First-principles data

According to DFT-r2SCAN, a monoclinic MnPd10(1 0 0) slab (space group C2/m) (13.4 Å thick film) has a net magnetic moment of 0.68 μB per atom.
According to MACE-MPA-0 (machine-learned potential), Al_{Co} (5-fold site) in orthorhombic YCo2Ge2 (space group Cmme) (1 of 12 replaced) has a substitution energy of 0.68 eV.